Calculated properties

DFT-r2SCAN gives Pd2Pt8In in C2/m an interband ε2 (3 eV) of 11 and an interband ε2 (5 eV) of 4.6.
DFT-r2SCAN predicts that BaIn2Al in Cmcm has an interband ε2 (3 eV) of 17 and an interband ε2 (5 eV) of 3.7.
DFT-r2SCAN predicts that La₂C₂F in C2/c, monoclinic has an interband ε2 (0.5 eV) of 20, an interband ε2 (0.75 eV) of 12, an interband ε2 (1 eV) of 12, an interband ε2 (1.25 eV) of 12, an interband ε2 (1.5 eV) of 9.9 and an interband ε2 (2 eV) of 9.0.
DFT-r2SCAN gives TiNb₁₄Sn in P4/mmm, tetragonal an interband ε2 (0.5 eV) of 110, an interband ε2 (0.75 eV) of 68, an interband ε2 (1 eV) of 57, an interband ε2 (1.25 eV) of 38, an interband ε2 (1.5 eV) of 28 and an interband ε2 (2 eV) of 19.